Calculated properties

the reaction Ru(EtCp)(dmpd)* → Ru(cyclo[C(CH2CH3)CCHCHCH])(dmpd)* + H* on Ru(10-15) precovered with 5.9 CO per nm², 1.69 nm² cell, dmpd: 2,4-dimethylpentadienyl | RPBE//rev-vdW-DF2 (remark: the barrier may be too high, as the path starts above the reactants' lowest state; the reactant is unbound in this method, so this means little) | forward barrier E_a,fwd, referenced to the adsorbed reactant: 1.64 eV